1. Si2N2O [Cmc21], F migration by the interstitial mechanism, path: the lowest for long-range travel along one line, charge -1: DFT-PBEsol (remark: not checked against measurements) migration barrier 0.89 eV, volume of migration, defined as +∂Em/∂p 2.5 Å³, ∂Em/∂ε_biax in the (001) plane, tensile strain positive -48 meV/%, slope of the hopping barrier versus tensile strain for uniaxial loading along [100] -68 meV/%